At the DFT (r2SCAN) level, CSi (F-43m) (in uniaxial strain normal to (100), lateral lattice held) shows a Si-C bond length (most elongated bond of this type) under a tensile strain of 0% of 1.886 Å, a Si-C bond length (most elongated bond of this type) under a tensile strain of 1.2% of 1.893 Å, a Si-C bond length (most elongated bond of this type) under a tensile strain of 3% of 1.905 Å, a Si-C bond length (most elongated bond of this type) under a tensile strain of 6% of 1.924 Å, a Si-C bond length (most elongated bond of this type) under a tensile strain of 9% of 1.944 Å and a Si-C bond length (most elongated bond of this type) under a tensile strain of 12% of 1.964 Å.
At the PBEsol ΔSCF on r²SCAN+rVV10 geometries level, a C atom (in C4H9AlO; bonded to 2 H and Al) of the adsorbed product of the step O-AlMe(OiPr)* + H → O-Al(OiPr)(CH2)* + H2 (earlier: AlMe2(OiPr) monomer binds at O-H and loses Me as CH4) on α-cristobalite SiO2(101) with 4.9 single silanols per nm² (coverage 0.61 per nm²) (remark: not checked against measurements; the product may have lower forms; about the mean of a spin-split line) shows a C 1s binding energy shift relative to C bonded to 3 H and Al in gas-phase AlMe2(OiPr) of 0.39 eV.
According to r²SCAN+rVV10 on rev-vdW-DF2 geometries, an ordered monolayer of the alcohol C8H18O (R-OH → RO* + H*, R = octyl, H* on a surface anion) on clean GaN(10-10) surface (3.04 molecules per nm², 1 per cell) (remark: this kind of calculation missed its lab check; such changes were mostly too negative) has a surface-dipole contribution to the work function change on coating (vacuum-level step, no band bending) of 0.00 eV.
According to r²SCAN+rVV10 on rev-vdW-DF2 geometries, one Pb atom on suspended single-layer 1H-NbS2 with two vertically aligned S vacancies, one per face (remark: this method missed its lab check; noisy, as this method makes the sheet falsely magnetic; a lower state that displaces an atom of the sheet isn't counted) has an E_b at the lowest-energy site, relative to the free atom (positive = bound) of 3.98 eV and an energy at the most stable site relative to an adatom on the pristine sheet of -0.28 eV.